Calculated properties

KTaO3/Sr0.5Ca0.5ZrO3 on Ca0.5Pb0.5ZrO3(001) by a dielectric-dependent hybrid + SOC (remark: this method failed a lab check: barrier for electrons) => conduction band offset of the second layer with respect to the first layer 1.885 eV
monolayer WSe<sub>2</sub> stacked on monolayer BiOI by r2SCAN+rVV10 with HSE06 band edges => conduction band offset of the top layer with respect to the bottom layer 1.268 eV
tetragonal zirconia-type ZrO<sub>2</sub>(101) with a Pd(111) overlayer by r2SCAN+rVV10 => film–substrate separation 2.00 Å
Cd<sub>3</sub>Bi in contact with ZrO<sub>2</sub> by r2SCAN (remark: a learned potential made the glass) => Φ<sub>m</sub> of the separated electrode 3.989 eV, work per unit area to separate the interface without relaxation 0.477 J/m2
In<sub>2</sub>Ti<sub>2</sub>O<sub>7</sub>/GaN gate stack by r2SCAN (remark: a learned potential made the glass) => density ρ of the insulating film 5.030 g/cm^3, gate dielectric optical permittivity ε<sub>opt</sub> 4.481
Fm-3m Na2S(110) on I-42m Cu2CdSnTe4(001) by r2SCAN+rVV10 with HSE06 band edges => valence band offset of the film with respect to the substrate -1.42 eV, conduction band offset of the film with respect to the substrate 1.65 eV
RuAl(100)/BaNiO3(11-20) by r2SCAN+rVV10 => shortest interatomic distance across the interface 1.82 Å, interface dipole 0.32 eV
PtS2 on WS2 by r2SCAN+rVV10 with HSE06 band edges => conduction band offset of the top layer with respect to the bottom layer -0.454 eV
F-43m TiCoSb(100) on Fd-3m Si(100) by r2SCAN+rVV10 => interfacial work of separation 2.42 J/m2, shortest interatomic distance across the interface 2.22 Å, interface dipole -0.90 eV
NbTc on amorphous HfO2 by r2SCAN with HSE06 band edges (remark: a learned potential made the glass; doubtful) => Schottky barrier height for holes 4.063 eV
I-42d CdSnAs2(110) on I-42d AgInSe2(110) by r2SCAN+rVV10 with HSE06 band edges (remark: not checked against measurements) => valence band offset of the film with respect to the substrate 0.54 eV, conduction band offset of the film with respect to the substrate -0.16 eV
Ga on 6H-SiC(0001) by r2SCAN => interface energy per unit area 1.48 J/m2